Computed values

amorphous InGaZnO4 of low density (4.75 g/cm³), O atom (neighbours Ga at 1.84 Å (which has 3 O), In at 2.12 Å (5 O), In at 2.13 Å (6 O); 2.94 Å from the defect) at an O vacancy (charge 0; the missing O was bonded to 2 Ga and 1 Zn; nearest metals Zn at 1.3 Å, Ga at 1.6 Å, Ga at 1.7 Å, Ga at 3.5 Å and In at 3.8 Å); LAK on r2SCAN geometries (remark: such values missed their lab check; a learned potential made the glass); ¹⁷O C_Q 4.57 MHz; EFG asymmetry parameter η 0.49
Ni_4/α-cristobalite SiO2(101), F coverage 4.9 per nm², most stable configuration found, no reaction with the surface; rev-vdW-DF2 (remark: the same calculation in r2SCAN+rVV10 missed its lab check; an atom lies within the surface; includes the cost of raising sunken adatoms to the surface; rests on an intact structure that is metastable against reacting with the surface); binding energy of one atom to the rest of the adsorbed cluster, relative to an isolated adatom (positive if bound) 2.29 eV
monoclinic hafnium oxide (P2_1/c), complex formed by hydrogen at an interstitial site and a fluorine dopant on an oxygen site, charge +1, spin 1/2, on the O site with 3 Hf at a mean 2.08 Å, about C1 symmetry, nucleus: Hf with 7 O at 2.05 to 2.27 Å, 5.66 Å from the atom with the most spin; DD-PBE0 on HSE06 geometries (remark: this charge is never the stable one); net unpaired spin inside the atomic Voronoi polyhedron 0.009 electrons
Ru(0001)-(2×2) with 0.25 ML of O in hcp sites, C atom (bonded to 3 H and Ga; C-Ga 1.97 Å; one of 2 alike) of intact adsorbed GaMe3, adsorbed at a surface density of 0.99 × 10¹⁴ per cm²; PBEsol ΔSCF on r2SCAN+rVV10 geometries (remark: its lab check passed, but had no case like this; at best metastable, as a reacted form is lower); C 1s core-level binding energy (CLBE, Fermi-level reference, aligned to one measured peak) 282.87 eV